[r²SCAN] La2Zn3Ge (Pmm2), Ag substituting for Zn (next to 2 Ge and 1 Zn), 1 in 12: substitution energy E_sub = 0.27 eV
[HISS] rock-salt PbSe (Fm-3m), Ta substituting for Pb, 1 in 16 (remark: doubtful: the k-mesh, or the interpolation on it, may be too coarse): total spin moment ms of the cell = 3 μ_B, largest single-site spin moment (m_max) = 1.719 μ_B